formula & symmetry & theory & enthalpy of formation [eV/atom] \\
\hline
CsScSeTe & R3m & DFT-r2SCAN & -1.6 \\